r2SCAN meta-GGA gives an O atom (bonded to 2 In and 2 Zn; 3.34 Å from the defect) at an O vacancy (charge +2; the missing O was bonded to 1 In, 1 Ga and 1 Zn; nearest metals In at 1.7 Å, Zn at 2.1 Å, Zn at 3.0 Å, Ga at 3.1 Å and Ga at 3.4 Å) in InGaZnO4 in the amorphous phase (remark: such values missed their lab check; a learned potential made the glass; includes a lasting rearrangement of the glass) a quadrupole coupling C_Q of ¹⁷O of 3.21 MHz and a field-gradient asymmetry η of 0.80.